Simulation summary

| crystal | space group | case | functional | work function [eV] |
|---|---|---|---|---|
| TaAl(110) surface | P4/mmm | film 11.9 angstroms in thickness | SCAN | 4.20 |